DFT results

1. Pu(HF2)F2 (Cmcm): DFT-r2SCAN effective hole mass parallel to a 32 m0, c-axis hole mass m_h,c 47 m0
2. orthorhombic Y₂GaSbO₇ (Imma): DFT-r2SCAN effective hole mass parallel to a 0.85 m0, effective hole mass parallel to b 2.1 m0, c-axis hole mass m_h,c 4.5 m0